Simulation summary

InB4Sb5 [R3m] by PET-OMAD-S (machine-learned potential) -> elastic constant C44 8.86 GPa, Poisson's ratio (Hill average) 0.353, longitudinal speed of sound in a polycrystal 3.970 km/s, transverse speed of sound in a polycrystal 1.890 km/s, elastic Debye temperature 231.1 K